Calculated properties

TaCl5 (tantalum(V) chloride) [C2/m] by LAK → heat of formation -1.71 eV atom⁻¹ [experimental value: formation enthalpy -859 kJ/mol (monoclinic, 298 K)]